Simulation summary

Formula & Symmetry & Functional & Result \\
\hline
Cs4TlPu3O12 & C2/m & r2SCAN meta-GGA & total magnetic moment per atom 0.15 μB per atom \\
Tl3Np2TiS6 & C2/m & r2SCAN shifted to the HSE06 gap & index of refraction at 589 nm along a principal axis tilted 3° from a 1.43; refractive index along the b axis at 589 nm 2.57; refractive index at 589 nm for light polarized nearly perpendicular to the ab plane 3.01 \\
CePaTi2O8 & I-4 & r2SCAN meta-GGA & magnetisation μ_0M 0.077 T \\
Sc3CuAl3Ge2 & P-62m & r2SCAN meta-GGA & average QTAIM atomic volume of Sc 11.6 Å3; average QTAIM atomic volume of Cu 24.3 Å3; average QTAIM atomic volume of Al 12.3 Å3; average QTAIM atomic volume of Ge 29.2 Å3 \\